At the PBEsol level, orthorhombic Be4 Mg1 Se4 Te1 (Imm2) (remark: without LO-TO splitting) shows a highest phonon wavenumber at q = 0 (without LO–TO splitting) of 565 cm^-1. At the optB88-vdW level, monoclinic tantalum tungsten sulfide (TaW$_{2}$S$_{4}$) (C2/m) (keeping the VW$_{2}$S$_{4}$ lattice) shows a D(E) averaged from about 0.2 eV below to about 0.2 eV above E$_{F}$ of 0.562 states/eV per atom. At the PET-MAD-S 1.6 (machine-learned potential) level, cubic barium silver antimonide (Ba$_{2}$AgSb) (Fm$\bar{3}$m) shows an E$_{f}$ of -0.89 eV/atom. At the HSE06 level, hexagonal strontium copper germanide (SrCuGe) (P6$_{3}$/mmc) (+1.6% (11$\bar{2}$0) biaxial strain, out-of-plane dimension fixed) (remark: without LO-TO splitting) shows a highest phonon wavenumber at q = 0 (without LO–TO splitting) of 204 cm^-1. At the r2SCAN level, hexagonal magnesium cyanamide (P6$_{3}$/mmc) shows a lowest Γ-point phonon frequency excluding acoustic modes (imaginary reported as negative) of 34.67 cm^-1. At the PBEsol level, monoclinic gold tin bismuth antimonide (Au$_{3}$Sn$_{6}$BiSb$_{2}$) (C2/m) (under uniaxial strain of +1.5% in the [001] direction, other dimensions fixed) (remark: without LO-TO splitting) shows a highest phonon wavenumber at q = 0 (without LO–TO splitting) of 127 cm^-1. According to r2SCAN, tetragonal lithium silver gallium selenide (LiAgGa$_{2}$Se$_{4}$) (I$\bar{4}$) has a static k value of 9.1. At the r2SCAN level, TiSiC2 (R3m) (at 1.5 GPa) shows a V/N of 11.6 Å³/atom. According to PBEsol, tetragonal CoNiAg intermetallic (I4mm) has a Poisson's ratio from the Hill-averaged bulk and shear moduli of 0.319, a speed of sound (longitudinal, polycrystalline) of 5.195 km s⁻¹, a polycrystalline shear wave velocity of 2.678 km s⁻¹ and a Θ$_{D}$ (elastic) of 384.0 K. According to r2SCAN+rVV10, YNi2SiAs (Fmm2) has a D(E) averaged from about 0.4 eV below to about 0.4 eV above E$_{F}$ of 0.487 states/eV per atom. At the HSE06 level, tetragonal C1 N1 O2 Sc4 (I4/mmm) shows a D(E) averaged from about 0.2 eV below to about 0.2 eV above E$_{F}$ of 0.149 states/eV per atom. At the HSE06 level, LiCdP (R-3m) shows a calculated E$_{gap}$ of 1.57 eV. As measured, LiCdP (half-Heusler, F-43m) has a band gap of 1.3 eV. According to r2SCAN, orthorhombic ordered AlP$_{0.5}$Sb$_{0.5}$ (Pmc2$_{1}$) (under uniaxial strain of +2.4% in the [001] direction, other dimensions fixed) (remark: doubtful) has a static k value of 11.0. According to sX-LDA, orthorhombic Bi1 Ca1 Mg1 Sb1 Sr1 (Cmc2$_{1}$) has a calculated smallest valence-to-conduction band gap at the same k-point of 0.872 eV. According to r2SCAN+rVV10, trigonal hafnium platinum sulfide (HfPt$_{3}$S$_{8}$) (P$\bar{3}$m1) has a lowest Γ-point phonon frequency excluding acoustic modes (imaginary reported as negative) of 21.48 cm^-1. At the MS2 level, trigonal cesium potassium cadmium arsenide (CsKCd$_{2}$As$_{2}$) (P$\bar{3}$m1) (remark: doubtful: it includes the strain energy of another functional's geometry) shows an E$_{f}$ of -0.39 eV/atom.